PbCaTi2O6 (No. 123) by HSE06 → calculated VBM–CBM gap 2.71 eV
NbWCN (No. 51), -4.5% (001) biaxial strain, out-of-plane dimension fixed by r2SCAN → DOS near E_F (about ±0.2 eV) 0.180 states/eV per atom, average in-plane stress (tensile positive) -47.52 GPa
Ba6Ti5MnO18 (No. 156) by PBE+U → cell length a 5.760 Å, c lattice constant 14.13 Å
SnCdO2 (No. 6), at p = 16 GPa by PBE+D3(BJ) → atomic volume 13.1 Å3/atom